DFT results

crystal & case & method & remark & result \\
\hline
loss of NH$_{3}$ from GaCl$_{3}$(NH$_{3}$) to give GaCl$_{3}$ in the gas phase & - & r2SCAN-D4//ωB97X-D3(BJ) & not checked against measurements & bond strength (BDE, 0 K) 1.32 eV \\
bulk diffusion of H in fcc Rh & - & DFT (PBEsol) & the same calculation in r2SCAN missed its lab check & activation energy of diffusion, E$_{a}$, with any defect formation energy included 0.49 eV \\
α-cristobalite SiO$_{2}$ (101) with silanol number α$_{OH}$ = 4.9 nm⁻² (single silanols) & C atom (in C7H11NZr; bonded to 3 H and N; one of 2 alike) of the adsorbed product of the step O-Zr(C5H5)(NMe2)2* + H → O-Zr(C5H5)(NMe2)* + HNMe2 (earlier: ZrCp(NMe2)3 binds at O-H and loses NMe2 as HNMe2), coverage 0.61 per nm² & PBEsol ΔSCF on r2SCAN+rVV10 geometries & its lab check passed, but had no case like this; the product may have lower forms & binding energy E$_{b}$ of the carbon 1s level with respect to the vacuum level of the surface without adsorbates (calibrated to one measured line) 290.40 eV \\
atomic O adsorbed on Ru(10-15) & - & rev-vdW-DF2 & - & Bader charge on the adsorbate (net) -0.82 e; ΔΦ (after minus before adsorption) at one adsorbate per 1.35 nm² 0.20 eV; highest-frequency harmonic mode of the adsorbate 553 cm⁻¹ \\
bcc Mo(110) / 4 atomic planes of fcc Ir(111) / bcc Mo(110) junction & listed from the bottom up, matched at 14:15:14 surface cells, strained by up to 1.5%, each crystal's close-packed rows turned from the last one's by 11° then 11° & DFT (r2SCAN) & an idealized interface & Ir–Mo interlayer distance (Mo on top) 2.28 Å; shortest Ir–Mo bond length at the upper Ir/Mo interface 2.48 Å \\
interstitial Ca atom in organosilicate glass (SiCOH) with one methyl per three Si atoms & charge +2, mean over cells' lowest sites & DFT (r2SCAN) & this method missed its lab check; the glass is a bond-switching model & minimum interatomic distance to Ca 2.39 Å \\
sublimation of HfI$_{4}$ & chain structure, space group C2/c, 4 formula units per primitive cell & rev-vdW-DF2 & this method missed its lab check on differences between like compounds; probably too high, as the crystal has no thermal expansion or disorder; the crystal's vibrations may need more k-points & solid-to-vapor entropy change at 1 bar and 298 K 192 J/(mol K) \\
nonstoichiometric wurtzite-type Zn$_{0.67}$Mg$_{0.33}$O in which 6.25% of the oxygen positions are left empty and uncompensated & stress-free, one quasi-random Zn32Mg16O45 cell & DFT (r2SCAN) & not checked against measurements & piezoelectric coupling coefficient k$_{t}$^2 10.2 % \\